DFT results

[r2SCAN] SrCa₂Au₄ in Immm: elastic stiffness constant C44 = 23.0 GPa, elastic stiffness constant C55 = 15.8 GPa, elastic stiffness constant C66 = 31.1 GPa
[r2SCAN] Ni₂PtB in Cmcm: elastic stiffness constant C11 = 325 GPa, elastic stiffness constant C12 = 228 GPa, elastic stiffness constant C13 = 225 GPa, elastic stiffness constant C22 = 320 GPa, elastic stiffness constant C23 = 197 GPa, elastic stiffness constant C33 = 281 GPa
[r2SCAN] Sc₄Co₂Sn₅ in P2/m: elastic stiffness constant C44 = 46.7 GPa, elastic stiffness constant C55 = 45.8 GPa, elastic stiffness constant C66 = 50.9 GPa, elastic stiffness constant C15 = -9.9 GPa, elastic stiffness constant C25 = -1.7 GPa, elastic stiffness constant C35 = -4.0 GPa
[r2SCAN+rVV10] BAsSe₄ in I4̄: elastic stiffness constant C16 = -1.1 GPa
[r2SCAN+rVV10] La₆C₂N in C2/m: elastic stiffness constant C11 = 50.3 GPa, elastic stiffness constant C12 = 24.0 GPa, elastic stiffness constant C13 = 43.8 GPa, elastic stiffness constant C22 = 92.0 GPa, elastic stiffness constant C23 = 21.0 GPa, elastic stiffness constant C33 = 46.5 GPa
[r2SCAN] MnGeN2 in Pna21: elastic stiffness constant C44 = 70.9 GPa, elastic stiffness constant C55 = 63.8 GPa, elastic stiffness constant C66 = 77.0 GPa
[r2SCAN+rVV10] Te in Cmmm (remark: elastically unstable): elastic stiffness constant C44 = -1.3 GPa, elastic stiffness constant C55 = -1.1 GPa, elastic stiffness constant C66 = 8.3 GPa
[r2SCAN+rVV10] Hg₂CdTe₃ in Cc: elastic stiffness constant C11 = 64.9 GPa, elastic stiffness constant C12 = 33.9 GPa, elastic stiffness constant C13 = 30.0 GPa, elastic stiffness constant C22 = 64.9 GPa, elastic stiffness constant C23 = 30.0 GPa, elastic stiffness constant C33 = 69.1 GPa
[r2SCAN] Ti₂AlSi₃ in Amm2: elastic stiffness constant C11 = 293 GPa, elastic stiffness constant C12 = 123 GPa, elastic stiffness constant C13 = 45.4 GPa, elastic stiffness constant C22 = 257 GPa, elastic stiffness constant C23 = 60.4 GPa, elastic stiffness constant C33 = 217 GPa
[r2SCAN] Ba₂Ag₄ZnGa₃ in P4̄m2 (remark: elastically unstable): elastic stiffness constant C11 = 88.4 GPa, elastic stiffness constant C12 = 24.2 GPa, elastic stiffness constant C13 = 50.5 GPa, elastic stiffness constant C33 = 61.9 GPa, elastic stiffness constant C44 = 15.4 GPa, elastic stiffness constant C66 = -0.8 GPa
[r2SCAN] CeCo4B4-type LuRh₄B₄: elastic stiffness constant C11 = 441 GPa, elastic stiffness constant C12 = 144 GPa, elastic stiffness constant C13 = 160 GPa, elastic stiffness constant C33 = 430 GPa, elastic stiffness constant C44 = 72.8 GPa, elastic stiffness constant C66 = 91.6 GPa
[r2SCAN] Na₂AgAs in Cmcm: elastic stiffness constant C44 = 30.5 GPa, elastic stiffness constant C55 = 10.0 GPa, elastic stiffness constant C66 = 12.0 GPa
[r2SCAN] SrMgAg₂ in R3̄m: elastic stiffness constant C11 = 77.3 GPa, elastic stiffness constant C12 = 35.8 GPa, elastic stiffness constant C13 = 19.8 GPa, elastic stiffness constant C33 = 45.2 GPa, elastic stiffness constant C44 = 15.2 GPa, elastic stiffness constant C14 = 1.5 GPa
[r2SCAN] Sc6MnZn5 in Immm: elastic stiffness constant C44 = 69.6 GPa, elastic stiffness constant C55 = 21.8 GPa, elastic stiffness constant C66 = 71.1 GPa
[r2SCAN] Li₂CrO₄·2H₂O in P2₁2₁2₁: elastic stiffness constant C11 = 54.9 GPa, elastic stiffness constant C12 = 26.4 GPa, elastic stiffness constant C13 = 17.7 GPa, elastic stiffness constant C22 = 65.9 GPa, elastic stiffness constant C23 = 34.1 GPa, elastic stiffness constant C33 = 75.4 GPa
[r2SCAN] Pd₈Si₂As in C2/m: elastic stiffness constant C46 = 10.4 GPa
[r2SCAN] Y2Ni3B6 in Cmmm: elastic stiffness constant C44 = 152 GPa, elastic stiffness constant C55 = 168 GPa, elastic stiffness constant C66 = 147 GPa
[r2SCAN] Cu₂F₃ in Imm2: elastic stiffness constant C11 = 104 GPa, elastic stiffness constant C12 = 21.2 GPa, elastic stiffness constant C13 = 16.0 GPa, elastic stiffness constant C22 = 45.1 GPa, elastic stiffness constant C23 = 35.1 GPa, elastic stiffness constant C33 = 57.8 GPa
[r2SCAN] thenardite-type Cd₂SiO₄: elastic stiffness constant C44 = 24.4 GPa, elastic stiffness constant C55 = 56.5 GPa, elastic stiffness constant C66 = 42.4 GPa
[r2SCAN] HfTi4N4 in I4/m: elastic stiffness constant C11 = 461 GPa, elastic stiffness constant C12 = 121 GPa, elastic stiffness constant C13 = 156 GPa, elastic stiffness constant C33 = 429 GPa, elastic stiffness constant C44 = 125 GPa, elastic stiffness constant C66 = 148 GPa
[r2SCAN] MgAu₆In in Amm2: elastic stiffness constant C11 = 167 GPa, elastic stiffness constant C12 = 107 GPa, elastic stiffness constant C13 = 109 GPa, elastic stiffness constant C22 = 166 GPa, elastic stiffness constant C23 = 121 GPa, elastic stiffness constant C33 = 154 GPa
[r2SCAN] Zr₂Rh₃Zn₂ in C2/m: elastic stiffness constant C46 = -2.0 GPa
[r2SCAN] RuAl₈ in I4/mmm (remark: elastically unstable): elastic stiffness constant C11 = 122 GPa, elastic stiffness constant C12 = 135 GPa, elastic stiffness constant C13 = 85.0 GPa, elastic stiffness constant C33 = 178 GPa, elastic stiffness constant C44 = 28.1 GPa, elastic stiffness constant C66 = 64.0 GPa
[r2SCAN+rVV10] C₈H₁₀CoN₄O₆S₂ in P1̄: elastic stiffness constant C11 = 66.4 GPa, elastic stiffness constant C12 = 33.4 GPa, elastic stiffness constant C13 = 22.0 GPa, elastic stiffness constant C22 = 41.8 GPa, elastic stiffness constant C23 = 30.2 GPa, elastic stiffness constant C33 = 63.3 GPa
[r2SCAN+U] Ba₂ScMoO₆ in I4/mmm: elastic stiffness constant C11 = 289 GPa, elastic stiffness constant C12 = 95.7 GPa, elastic stiffness constant C13 = 88.9 GPa, elastic stiffness constant C33 = 304 GPa, elastic stiffness constant C44 = 71.6 GPa, elastic stiffness constant C66 = 98.9 GPa
[r2SCAN+rVV10] SnS in Cmc2₁: elastic stiffness constant C44 = 18.7 GPa, elastic stiffness constant C55 = 38.4 GPa, elastic stiffness constant C66 = 21.1 GPa
[r2SCAN+U] CuNiF4 in Pc: elastic stiffness constant C44 = 58.3 GPa, elastic stiffness constant C55 = 39.7 GPa, elastic stiffness constant C66 = 28.0 GPa, elastic stiffness constant C15 = 13.2 GPa, elastic stiffness constant C25 = 1.0 GPa, elastic stiffness constant C35 = 5.5 GPa
[r2SCAN] Zr₂PdGa₃ in Cm: elastic stiffness constant C11 = 218 GPa, elastic stiffness constant C12 = 102 GPa, elastic stiffness constant C13 = 68.0 GPa, elastic stiffness constant C22 = 194 GPa, elastic stiffness constant C23 = 112 GPa, elastic stiffness constant C33 = 213 GPa
[r2SCAN] Ba2PtIn2 in C2/m: elastic stiffness constant C11 = 37.6 GPa, elastic stiffness constant C12 = 26.8 GPa, elastic stiffness constant C13 = 19.6 GPa, elastic stiffness constant C22 = 44.0 GPa, elastic stiffness constant C23 = 30.2 GPa, elastic stiffness constant C33 = 68.4 GPa
[r2SCAN] La₃B₂N₅ in P2₁/c: elastic stiffness constant C11 = 260 GPa, elastic stiffness constant C12 = 79.9 GPa, elastic stiffness constant C13 = 82.8 GPa, elastic stiffness constant C22 = 217 GPa, elastic stiffness constant C23 = 77.4 GPa, elastic stiffness constant C33 = 222 GPa
[r2SCAN] Nb₁₀Ge₇ in P3̄1m: elastic stiffness constant C11 = 337 GPa, elastic stiffness constant C12 = 123 GPa, elastic stiffness constant C13 = 105 GPa, elastic stiffness constant C33 = 333 GPa, elastic stiffness constant C44 = 80.2 GPa, elastic stiffness constant C15 = 13.5 GPa
[r2SCAN] Y12Pd6In in Im-3: elastic stiffness constant C11 = 103 GPa, elastic stiffness constant C12 = 42.4 GPa, elastic stiffness constant C44 = 21.4 GPa